Crystal & Symmetry & System & Method & Work function Φ [eV] \\
\hline
At1 C2 Ca2 (010) & C2/c & 4.2 Å film & r2SCAN meta-GGA & 2.4 \\
Mo2 Ta1 W2 (0001) & R-3m & 13.7 Å film & HISS & 4.2 \\
Ga3 Y1 Zn1 & - & (100)-cut slab, about 8 Å thick & DFT (PBEsol) & 4.2 \\
NaCl-type gadolinium phosphide (110) & - & 10.0 Å film & DFT (PBEsol) & 3.7 \\
N1 Sc6 Sn2 (111) & Fm-3m & 10.3 Å film & DFT-LDA & 4.0 \\
Al2 Fe1 Mn1 (110) & Cmcm & 12.2 Å film & DFT (PBEsol) & 4.7 \\
Ge1 S5 Sc6 (010) & C2/m & 11.0 Å film & r2SCAN meta-GGA & 2.9 \\
Ag1 Pt2 (10-10) & P-3m1 & 11.9 Å film & DFT (PBEsol) & 5.3 \\
Pt5 Sc1 Zn4 (110) & P4/mmm & 4.1 Å film & vdW-DF-C09 & 4.5 \\
Ni2 Pt1 Ru1 (110) & P4/mmm & 7.4 Å film & DFT (PBEsol) & 5.2 \\
Al5 Ni4 Ru1 (110) & P4/mmm & 4.1 Å film & DFT (PBEsol) & 4.8 \\
O5 Sc4 (001) & I4/m & 8.6 Å film & BEEF-vdW & 2.4 \\